Simulation summary

Pt2ScSrZn (space group #119) by DFT-LDA → near-Fermi-level density of states (DOS, window half-width ≈ 0.4 eV) 0.541 states/eV per atom